Computed values

A neutral Al vacancy in LaAl2Si2 in I4/mmm (45-atom cell, from the pure elements) was studied in WC (remark: doubtful: it includes the strain energy of another functional's geometry), where its E_form equals 0.16 eV.
A neutral hydrogen interstitial (H_i) in ScBiS2 in No. 1 (relative to the pure elements, supercell of 32 atoms) was studied in r²SCAN+SOC (remark: doubtful: it includes the strain energy of another functional's geometry), where its E_form equals 0.01 eV.